Computed values

We ran r2SCAN+SOC on Au5Ag6Cu (space group Immm, No. 71) and found that its average DOS within approximately ±0.4 eV of the Fermi level is 0.261 states/eV per atom.
When Fe incorporated on the Co sublattice (Fe(Co)) (site 1 of 3) in Co7B3 (space group P63mc, No. 186) (substitution level 1/28) is calculated with r2SCAN+rVV10, the average DOS within approximately ±0.4 eV of the Fermi level is 0.631 states/eV per atom, the spin polarisation in the vicinity of the Fermi level is -53.08 %, the M_tot per cell is 38.92 μ_B and the max. atomic spin moment m_s is 2.453 μ_B.